rubidium tetrachlorocadmate(100) [I4/mmm, no. 139], 13.0 Å thick film
functional: PBEsol
electron affinity: 3.10 eV

Co [Fm-3m], (111) surface, 8.0 Å film
functional: PW91
remark: doubtful: it includes the strain energy of another functional's geometry
surface energy: 2.02 J/m2
measured: Co (Fm-3m): mean surface energy 1.95 J/m² (solid-vapour, near melting point)

NbWO₄ (niobium tungsten oxide) [Cmmm, no. 65]
functional: PBE
lattice constant a: 7.037 Å
lattice constant b: 7.101 Å
lattice constant c: 2.798 Å
density: 8.094 g/cm³
mean distance to the nearest neighbour: 2.009 Å
shortest distance between two atoms: 1.972 Å

hafnium dioxide(100) [P4₂/nmc, no. 137], 5.3 Å thick film
functional: LDA
electron affinity: 2.38 eV
measured: HfO2 (phase not stated): electron affinity 2.5 eV

ordered LiTa₀.₅Nb₀.₅O₃(112̄0) [R3̄, no. 148], 10.4 Å thick film
functional: PBE
remark: doubtful: the cells may differ in a second way, such as a distortion that only some of them made, so their differences needn't come from the stated change
mean distance to the nearest neighbour: 1.899 Å
shortest distance between two atoms: 1.773 Å

rock-salt indium(III) nitride(110), 11.5 Å thick film
functional: optB86b-vdW
density of states within about 0.2 eV of the Fermi level: 0.176 states/eV per atom

ZrSn₃S₈ (zirconium tin sulfide) [C2/m, no. 12], neutral vacant sulfur site (site 1 of 4), supercell of 24 atoms
functional: PBE+D3(BJ)
remark: doubtful
net spin moment of the cell: 0.116 μB
largest spin moment on one atom: 0.019 μB

tungsten mononitride(101̄0) [P6₃mc, no. 186], 5.0 Å thick film
functional: r2SCAN+SOC
work function: 4.96 eV
measured: WN (phase not stated): work function 5 eV (capacitor top electrode material)

hcp cadmium metal
functional: r²SCAN
density of states within about 0.4 eV of the Fermi level: 0.244 states/eV per atom

4H-carborundum(101̄0), 10.7 Å thick hydrogen-passivated film
functional: WC
electron affinity: 2.49 eV

gallia, film with its surfaces parallel to the (0001) planes, t ≈ 9 Å, outermost Ga atoms replaced with Y
functional: HSE06@PBE
ionization energy: 3.75 eV

Cs2ZrPAs [Immm], (010) surface, 10.7 Å film
functional: PBE
work function: 2.84 eV